DFT results

* Li$_{2}$SrTe$_{2}$ [#164]: r2SCAN electron band mass 0.57 mₑ
* Hf$_{3}$Si$_{3}$N$_{8}$ [#166]: vdW-DF3-opt2 minimum optical phonon frequency ω$_{min}$ at the Γ point (imaginary modes negative) 119.5 1/cm